First-principles data

formula, space group, method, calculated band gap [eV]
Ti2NiZnC2, P4mm, r²SCAN, 0.0